Computed values

Ag-Hg-Al compound Ag2HgAl2 [I4/mmm, tetragonal] by r2SCAN+rVV10 => net magnetic moment 0.00 μB/atom
lithium lutetium titanium oxide (LiLuTi2O6) [Pmc2_1, orthorhombic] by r2SCAN meta-GGA => bulk modulus 161 GPa